DFT results

- TiNiSi2 (No. 123), +1% (001) biaxial strain: DFT (PBE) mean density of states in a window of roughly ±0.2 eV centred on E_F 0.476 states/eV per atom, ⟨v_F⟩ 4.263 10⁵ m/s, total energy per atom referenced to zero strain 1.985 meV atom⁻¹, avg. in-plane stress (+ = tension) 2.573 GPa